Calculated properties

r2SCAN50 gives monoclinic potassium sodium tin oxide (K2Na2SnO4) (space group #12) a theoretical direct gap E_g,dir of 5.729 eV.
DFT (LDA) gives ScAl3N4 (space group Amm2) (-0.8% uniaxial strain along [010]) a theoretical direct gap E_g,dir of 3.088 eV.
DFT-HSE06 predicts that CsKS (space group P4/nmm) has a theoretical direct gap E_g,dir of 3.272 eV.
GW (G₀W₀@PBE) gives trigonal barium strontium telluride (Ba2SrTe3) (space group #164) a theoretical direct gap E_g,dir of 3.234 eV.
DFT (LDA) gives 33R-SiC (space group #160) (+1.5% biaxial strain in the (0001) plane) a theoretical direct gap E_g,dir of 3.104 eV. As measured, unstrained SiC (3C, F-43m) has a smallest direct gap of 6.0 eV (298 K).
B1WC predicts that AsAt3 (space group R-3) has a theoretical direct gap E_g,dir of 2.523 eV.
HSEsol gives tetragonal Cs2PoI6 (space group #87) a theoretical direct gap E_g,dir of 2.517 eV.
HSEsol gives cubic intermetallic MgInBi (space group #216) (remark: doubtful: the gap is so narrow that the bands may be crossed or inverted) a theoretical direct gap E_g,dir of 0.033 eV.
DFT-HSE06 gives BeMgGeTe4 (space group I-4) a theoretical direct gap E_g,dir of 1.866 eV.
DFT-HSE06 gives tetragonal MgGa2SiAs4 (space group #121) a theoretical direct gap E_g,dir of 1.573 eV.
DSH gives monoclinic calcium aluminum arsenide (Ca3Al2As4) (space group #15) (+2.4% biaxial strain in the (010) plane) a theoretical direct gap E_g,dir of 2.033 eV.
HSE06+D3(BJ) gives hexagonal tungsten molybdenum selenide (WMo3Se8) (space group #187) a theoretical direct gap E_g,dir of 1.907 eV.